Calculations on Fr2Mn2BrCl5 (space group Amm2) (+2.4% uniaxial strain along [100]) with HSE06 (remark: not the ground state) yield a softest optical mode frequency at q = 0 (negative if unstable) of 14.67 cm^-1.
Calculations on Ga3V (space group I4/mmm) with HISS yield a softest optical mode frequency at q = 0 (negative if unstable) of 137.2 cm^-1.
With SevenNet-0 (machine-learned potential), we obtain for CdLaMgSc (space group F-43m) (uniaxially strained by -1% along [100]) a softest optical mode frequency at q = 0 (negative if unstable) of 78.39 cm^-1.
With HSE06, we obtain for Al4As2NP (space group P-42m) (-2% (001) biaxial strain) a softest optical mode frequency at q = 0 (negative if unstable) of 111.6 cm^-1.
With PET-MAD-S 1.6 (machine-learned potential), we obtain for F6GaPbTl (space group P3) a softest optical mode frequency at q = 0 (negative if unstable) of 56.70 cm^-1.
Calculations on HfInPd2 (space group P4/mmm) (cell parameters taken from Pd2InAl) with HSE06 yield a softest optical mode frequency at q = 0 (negative if unstable) of 118.5 cm^-1.
Calculations on sodium tetrachloroindate (space group I-4) with r2SCAN (remark: doubtful: two programs disagree under PBEsol) yield a softest optical mode frequency at q = 0 (negative if unstable) of 35.81 cm^-1.
Calculations on Cs2F5Zn (space group P4/mmm) (+2% (001) biaxial strain) with MACE-MPA-0 (machine-learned potential) yield a softest optical mode frequency at q = 0 (negative if unstable) of -64.01 cm^-1.
With HSE06, we obtain for AuCNb2 (space group R-3m) a softest optical mode frequency at q = 0 (negative if unstable) of 75.54 cm^-1.
With HSE06, we obtain for CuNb3O8 (space group C2/c) a softest optical mode frequency at q = 0 (negative if unstable) of 54.98 cm^-1.
With PET-MAD-S 1.6 (machine-learned potential), we obtain for CdMgZn2 (space group I4/mmm) a softest optical mode frequency at q = 0 (negative if unstable) of 92.17 cm^-1.
Calculations on SrIrCuZn (space group R3m) with r2SCAN yield a softest optical mode frequency at q = 0 (negative if unstable) of 62.63 cm^-1.
With r2SCAN, we obtain for Ca5Se4Te (space group I4/m) a softest optical mode frequency at q = 0 (negative if unstable) of 79.47 cm^-1, a mean κ_lat (T = 300 K) of 7.227 W/m-K, a 300 K lattice thermal conductivity (LTC) transverse to the c axis of 6.911 W/m-K, a κ_L along the c axis at 300 K of 7.860 W/m-K and a direction-averaged lattice contribution to the thermal conductivity at 300 K with every element isotopically pure of 7.558 W/m-K.
Calculations on VGaFe2 (space group P4/mmm) (on the lattice of VGaRu2) with PBEsol (remark: doubtful) yield a softest optical mode frequency at q = 0 (negative if unstable) of 37.07 cm^-1.
With PBEsol, we obtain for Si2Ti2V (space group P4/mbm) (uniaxially strained by +1% along [110]) a softest optical mode frequency at q = 0 (negative if unstable) of 140.5 cm^-1.
With r2SCAN+rVV10, we obtain for Ca2Cl2SiSr (space group Immm) (cell parameters taken from SrPb2SiCl2) a softest optical mode frequency at q = 0 (negative if unstable) of -42.74 cm^-1.
With HSE06, we obtain for SiSn (space group P6_3mc) (ε_biax = +2% in the (0001) plane, all other strains zero) a softest optical mode frequency at q = 0 (negative if unstable) of 31.00 cm^-1.
Calculations on AlSiTe3 (space group C2/m) with r2SCAN+rVV10 yield a softest optical mode frequency at q = 0 (negative if unstable) of 67.68 cm^-1.
With LDA, we obtain for AsB2N (space group P-4m2) (ε_biax = +1.5% in the (001) plane, all other strains zero) a softest optical mode frequency at q = 0 (negative if unstable) of 312.5 cm^-1.
With r2SCAN, we obtain for As4GeMg2Si (space group I-4) (cell parameters taken from Mg2SnSiAs4) a softest optical mode frequency at q = 0 (negative if unstable) of 86.90 cm^-1, a mean electronic dielectric constant ε_∞ of 9.813 and an orientationally averaged refractive index in the long-wavelength limit of 3.133.
Calculations on GaIn4P3Sb2 (space group R3m) (under 2 GPa) with MACE-MPA-0 (machine-learned potential) yield a softest optical mode frequency at q = 0 (negative if unstable) of 27.26 cm^-1.
Calculations on AgAl2AuO4 (space group P-6m2) with PET-OMat-S (machine-learned potential) yield a softest optical mode frequency at q = 0 (negative if unstable) of 59.12 cm^-1, a mean κ_lat (T = 300 K) of 31.00 W/m-K, a 300 K lattice thermal conductivity (LTC) transverse to the c axis of 34.39 W/m-K, a κ_L along the c axis at 300 K of 24.23 W/m-K and a direction-averaged lattice contribution to the thermal conductivity at 300 K with every element isotopically pure of 31.21 W/m-K.
Calculations on PtSnZr (space group F-43m) (uniaxially strained by -1.5% along [001]) with BEEF-vdW yield a softest optical mode frequency at q = 0 (negative if unstable) of 159.1 cm^-1.
With MACE-MPA-0 (machine-learned potential), we obtain for LaPdGeN (space group P4/nmm) a softest optical mode frequency at q = 0 (negative if unstable) of 72.10 cm^-1.